Within DFT (PBEsol), the band of the umbrella of CH3 bonded to O (one mode per cell) at the reacting site after the step O-H* + SiMe3(OMe) → O-SiMe2(OMe)* + CH4 on amorphous SiO$_2$ with a surface OH density of 4.1 nm⁻² (lateral cell size 1.5 nm²) (remark: such values missed their lab check in r2SCAN+rVV10; one small patch, and a learned potential made the glass; the product may have lower forms) is found to have a band position (harmonic approximation) of 1410 cm^-1.
Within r²SCAN+rVV10, the band of the Si-H stretch of SiH3 bonded to O (the highest in wavenumber of 3 such; one mode per cell) at the reacting site before the step O-H* + O-SiH3* → (O)2SiH2* + H2 (earlier: SiH3(NiPr2) binds at O-H and loses NiPr2 as HNiPr2) on amorphous InGaZnO$_4$ with a surface OH density of 6.9 nm⁻² (lateral cell size 1.2 nm²) (remark: such values missed their lab check in r2SCAN+rVV10; one small patch, and a learned potential made the glass) is found to have a band position (harmonic approximation) of 2231 cm^-1, a Morse-estimated fundamental ν$_{01}$ of 2153 cm^-1 and a harmonic wavenumber with deuterium substituted for hydrogen of 1606 cm^-1.